DFT results

When MnNiRhIn [No. 216] is calculated with r2SCAN, the mass density is 9.40 g/cm³, the energy above the convex hull of competing phases is 41 meV/atom, the crystal binding energy relative to isolated atoms is 4.28 eV per atom and the DOS at E_F is 0.26 per eV per atom. When Sr3Al2N4 [No. 52] is calculated with HSE06, the calculated minimum direct band gap is 3.08 eV.